GGA-PBEsol predicts that the (100) facet of TiZr$_2$O$_6$ [P4$_2$/mnm] (9.5 Å thick) has a CBM depth below vacuum of 4.56 eV.
SCAN+rVV10 gives a 2D sheet of Sb$_2$SeTe$_2$ [C2/m] (2 ML) a CBM depth below vacuum of 4.57 eV.
HSE06 hybrid DFT predicts that the (001) facet of barite-type SrSO$_4$ (3.4 Å thick) has a CBM depth below vacuum of 1.88 eV.
HSE06 hybrid DFT predicts that the (100) facet of TaHfVO$_6$ [P4$_2$nm] (7.1 Å thick) has a CBM depth below vacuum of 4.10 eV.
N12 gives the (11-20) facet of Cu$_2$SrSe$_2$ [P-3m1] (6.2 Å thick) a CBM depth below vacuum of 2.50 eV.
DFT-LDA gives a 2D sheet of SnTiZrS$_6$ a CBM depth below vacuum of 6.21 eV.
N12 gives the (001) facet of VInO$_4$-V (7.4 Å thick) a CBM depth below vacuum of 4.88 eV.
r²SCAN+D3(BJ) predicts that the (11-20) surface of Lu2O2Se [P63/mmc] (7.4 Å film) has a CBM depth below vacuum of 2.56 eV.
HSE06 hybrid DFT predicts that the (001) facet of Tl$_3$ClBr$_2$ [Immm] (13.7 Å thick) has a CBM depth below vacuum of 2.57 eV.
PBEsol+U gives the (101) surface of tetragonal scheelite BiVO4 [I41/a] (9.3 Å film) a CBM depth below vacuum of 3.29 eV.
r²SCAN+SOC predicts that the (010) surface of Ba2HgAsSb [P21/m] (9.4 Å film) has a CBM depth below vacuum of 2.84 eV.
r²SCAN+rVV10 gives phosphorus replacing carbon in a sheet of CoC$_4$N$_2$H$_4$Cl$_2$ (substitution level 1/8) (remark: doubtful) a CBM depth below vacuum of 4.56 eV.